compound	symmetry	functional	result
Mg2ZnO3	P2/m	PBEsol	average nearest-neighbor distance around Zn (CN = 6) 2.129 Å
Mg₄ZnCdO₆	C2	PBEsol	average nearest-neighbor distance around Zn (CN = 6) 2.162 Å; average nearest-neighbor distance around Cd (CN = 6) 2.272 Å